First-principles data

Q: What does DFT-HSE06 give for an O vacancy near the interface of nitrided SiO2 on 4H-SiC(11-20) (interface 1, depth 4.6 Å into a-SiO2, 2 silicon neighbors) (remark: one site in one model; one charge is only metastable; this method missed its lab check)?
A: The thermodynamic charge-state transition energy (+1/0) measured from the valence band top of amorphous SiO2 is 1.33 eV and the trap level (+1/0) below EC of a-SiO2 is 6.14 eV.

Task: estimate the DFT-HSE06 result for interstitial H near the interface of SiO2 on Si0.5Ge0.5(001) strained to Si (1.1 Å into the amorphous SiO2 from interface 2, bonded to 1 O at charge +1, bonded to 1 Si at charge -1) (remark: one site in one model; its rebonding leaves an atom further out short of a bond; this method missed its lab check).
Answer: thermodynamic charge-state transition energy (0/-1) measured from the valence band top of amorphous SiO2 4.92 eV and trap level (0/-1) below EC of a-SiO2 2.56 eV

Task: estimate the DFT-HSE06 result for interstitial Si near the interface of SiO2 on Si3N4 (2.4 Å into the amorphous Si3N4 from interface 1, bonded to 2 N + 1 O + 1 Si at charge +2, bonded to 2 N + 1 Si at charge -2) (remark: one site in one model; a metastable level; includes a wider rearrangement of the stack; the defect moves or rebonds away from this site; its depth differs with its charge; this method missed its lab check).
Answer: thermodynamic charge-state transition energy (-1/-2) measured from the valence band top of amorphous SiO2 5.69 eV and trap level (-1/-2) below EC of a-SiO2 1.78 eV

Task: estimate the DFT-HSE06 result for an oxygen vacancy (V_O) in the vicinity of the β-Ga2O3(010)/amorphous SiO2 interface (3.7 Å from interface 1 on the β-Ga2O3 side, 3-fold Ga-coordinated site) (remark: one site in one model; a metastable level; this method missed its lab check).
Answer: thermodynamic charge-state transition energy (+1/0) measured from the valence band top of amorphous SiO2 3.29 eV and trap level (+1/0) below EC of a-SiO2 4.18 eV

Task: estimate the DFT-HSE06 result for an O vacancy near the interface of SiO2 on Ge(001) (2.8 Å into the amorphous SiO2 from interface 2, at a site bonded to 2 Si) (remark: one site in one model; one charge is only metastable; not converged with the cell's size; this method missed its lab check).
Answer: thermodynamic charge-state transition energy (+2/0) measured from the valence band top of amorphous SiO2 2.64 eV and trap level (+2/0) below EC of a-SiO2 4.83 eV

Q: What does DFT-HSE06 give for an N vacancy near the interface of SiO2 on the polar faces of Al0.25Ga0.75N (3.2 Å into the Al0.25Ga0.75N from interface 2 (N-face (000-1) Al0.25Ga0.75N against SiO2), site bonded to 2 Al + 2 Ga) (remark: one site in one model; includes a wider rearrangement of the stack; not converged with the cell's size; this method missed its lab check)?
A: The thermodynamic charge-state transition energy (+1/0) measured from the valence band top of amorphous SiO2 is 4.54 eV, the trap level (+1/0) below EC of a-SiO2 is 2.93 eV, the thermodynamic charge transition level ε(0/-1) referenced to the Al0.25Ga0.75N valence band maximum is 3.64 eV, the Ec − E(0/-1), Al0.25Ga0.75N is 0.08 eV, the thermodynamic charge-state transition energy (0/-1) measured from the valence band top of amorphous SiO2 is 4.56 eV and the trap level (0/-1) below EC of a-SiO2 is 2.91 eV.

Q: What does DFT-HSE06 give for substitutional N on an O site near the amorphous SiO2/amorphous InGaZnO4 interface (interface 1, depth 5.5 Å into a-SiO2, 2 silicon neighbors) (remark: one site in one model; includes a wider rearrangement of the stack; not converged with the cell's size; an unsure charge correction; this method missed its lab check)?
A: The thermodynamic charge-state transition energy (+3/+2) measured from the valence band top of amorphous SiO2 is 1.84 eV and the trap level (+3/+2) below EC of a-SiO2 is 5.63 eV.